4H-carborundum, W substitutional on C (W_C), 4H phase, 1×10²⁰ cm⁻³ of off-center W_C(h) in the +2 charge state, akin to a vacancy-interstitial complex, without electron-phonon scattering; HSE06 (partly with r2SCAN force constants) + T-matrix and Boltzmann transport (remark: the same calculation in r2SCAN missed its lab check on dopants that give free carriers; from a small supercell, whose images affect the defect strongly); mean phonon-defect scattering rate from the mass change alone (2 THz) 4.3 ns⁻¹; mean phonon-defect scattering rate from the mass change alone (3 THz) 52 ns⁻¹; mean phonon-defect scattering rate from the mass change alone (4 THz) 690 ns⁻¹; mean phonon-defect scattering rate from the mass change alone (6 THz) 140 ns⁻¹; mean phonon-defect scattering rate from the mass change alone (8 THz) 64 ns⁻¹; mean phonon-defect scattering rate from the mass change alone (12 THz) 79 ns⁻¹
the gas-phase protolysis Sn(OH)2Cl2 + H2O → Sn(OH)3Cl + HCl; r2SCAN-D4//ωB97X-D3(BJ) (remark: the same calculation in ωB97M-V missed its lab check on activation energies; the saddle lies below the separated products); activation enthalpy at 298 K (from separated reactants, singlet path) 21.2 kJ/mol